Computed values

model SiOCH: methylated a-SiO2, 2.8 Si-CH3 nm⁻², 1.4 OH nm⁻², (ethylcyclopentadienyl)(pyrrolyl)ruthenium adsorbed on a full inhibitor layer of (dimethylamino)trimethylsilane (bound by SiMe3(NMe2) + H* → SiC3H9* + C2H7N; 0.7 per nm²), lateral cell area 1.45 nm², under 10 Pa of gas by transition-state theory on HSE06-D3(BJ)//r2SCAN+rVV10 (remark: not checked against measurements; one patch of a glass that a learned potential made; the slab may have a lower form; with estimated vibrations) → log10 θeq of the intact molecule at 250 °C, neglecting reactions -7.7